First-principles data

[DFT-PBEsol] Mn6Ge2P in P-62m (remark: doubtful: it relaxed to a cell whose proportions differ from the given one's by over 8%): DOS near EF (about ±0.2 eV) = 0.765 states/eV per atom, near-EF spin polarization = 58.84 %, shear modulus (VRH average) = 82.82 GPa, isotropic Young's modulus in the Voigt–Reuss–Hill (VRH) scheme = 217.5 GPa, elastic stiffness constant C11 = 315.6 GPa, elastic stiffness constant C12 = 135.2 GPa
[DFT-r2SCAN] VCrFe2 in F-43m, (110) surface, 6.0 Å film (remark: doubtful): DOS near EF (about ±0.2 eV) = 1.119 states/eV per atom, near-EF spin polarization = 4.71 %, maximum local spin moment = 2.503 μ_B